Calculated properties

Task: estimate the MACE-MPA-0 (machine-learned potential) result for Zn<sub>3</sub>Hf (I4/mmm).
Answer: K<sub>0</sub> 103 GPa

Task: estimate the LDA result for zinc-blende aluminium nitride.
Answer: K<sub>0</sub> 211 GPa
As measured, AlN (P63mc) has a bulk modulus of 205 GPa.

Task: estimate the GFN1-xTB (tight binding) result for Ag<sub>6</sub>HgCl<sub>8</sub> (Fm-3m).
Answer: K<sub>0</sub> 52 GPa

Q: What does PET-OMat-S (machine-learned potential) give for Co<sub>3</sub>TaAl<sub>2</sub> (Cm)?
A: The K<sub>0</sub> is 166 GPa.